compound	space group	functional	volumetric mass density [g cm⁻³]	average nearest-neighbour interatomic distance [Å]	lattice constant a [Å]	cell parameter along the c axis [Å]	mean O-site bond distance (CN = 4) [Å]
Ti2CO2	I4/mmm	r2SCAN+rVV10	3.692	2.041	3.838	8.532	2.223